First-principles data

formula, symmetry, system, theory, result
Fe2Co9Pd, P3m1, "+2% uniaxial strain along [0001], other dimensions held", PBEsol, density of electronic states g(E) within roughly 0.4 eV on either side of the Fermi level 1.053 states/eV per atom; spin polarization ratio near the Fermi energy -49.61 %; maximum local spin moment 2.590 μB; longitudinal stress in uniaxial tension (+) or compression (−) 7.010 GPa
TiV₃S₅Te₃, P3m1, -, LDA, density of electronic states g(E) within roughly 0.4 eV on either side of the Fermi level 0.698 states/eV per atom; spin polarization ratio near the Fermi energy -13.65 %; maximum local spin moment 0.740 μB
V₂SnO₆, P3̄1m, (112̄0)-layered antiferromagnetic order, PBEsol, density of electronic states g(E) within roughly 0.4 eV on either side of the Fermi level 0.359 states/eV per atom; maximum local spin moment 0.000 μB; energy relative to the ferromagnetically initialized configuration -41.99 meV per V atom
ReNiSn, F4̄3m, -, rMS-RPBEl, density of electronic states g(E) within roughly 0.4 eV on either side of the Fermi level 0.929 states/eV per atom; spin polarization ratio near the Fermi energy -25.53 %; maximum local spin moment 1.817 μB
V6PdSn, P3, -, r²SCAN, density of electronic states g(E) within roughly 0.4 eV on either side of the Fermi level 1.164 states/eV per atom
CaCu4P2, P42/mnm, -, OFR2, density of electronic states g(E) within roughly 0.4 eV on either side of the Fermi level 0.201 states/eV per atom
TaV₅Nb, P1̄, -, PBEsol, density of electronic states g(E) within roughly 0.4 eV on either side of the Fermi level 1.484 states/eV per atom
Ti₂TaNbNi₂Al₁₀, I4/mmm, -, PBEsol, density of electronic states g(E) within roughly 0.4 eV on either side of the Fermi level 0.776 states/eV per atom; spin polarization ratio near the Fermi energy 2.26 %; maximum local spin moment 0.353 μB
In2GaAs3, C2/m, +2% biaxial strain in the (001) plane, TASK, density of electronic states g(E) within roughly 0.4 eV on either side of the Fermi level 0.273 states/eV per atom
In4B2N5As, P3m1, -, rev-vdW-DF2, density of electronic states g(E) within roughly 0.4 eV on either side of the Fermi level 0.198 states/eV per atom
Nb₅B₆, Cmmm, +1.5% uniaxial deformation along [010], LDA, density of electronic states g(E) within roughly 0.4 eV on either side of the Fermi level 0.303 states/eV per atom
Nb2WReSe8, Pmm2, -, LDA, density of electronic states g(E) within roughly 0.4 eV on either side of the Fermi level 0.504 states/eV per atom; maximum local spin moment 0.000 μB
MnPtSe₃S, Pm, 120° magnetic spiral, LDA, density of electronic states g(E) within roughly 0.4 eV on either side of the Fermi level 0.496 states/eV per atom; maximum local spin moment 2.505 μB; energy relative to the solution from a ferromagnetic initial guess -11.70 meV per Mn atom
Sr₄In₃AuN₄, I4mm, biaxially strained by -1.5% in the (001) plane, HSE06, density of electronic states g(E) within roughly 0.4 eV on either side of the Fermi level 0.180 states/eV per atom
Pd2Au8InSn, P-1, "-2.25% biaxial strain in the (001) plane, other dimensions held", r²SCAN, density of electronic states g(E) within roughly 0.4 eV on either side of the Fermi level 0.297 states/eV per atom; mean in-plane stress (negative in compression) -7.668 GPa
Cr₆FeNi₅, Immm, -, r²SCAN, density of electronic states g(E) within roughly 0.4 eV on either side of the Fermi level 0.941 states/eV per atom; spin polarization ratio near the Fermi energy 55.88 %; maximum local spin moment 2.841 μB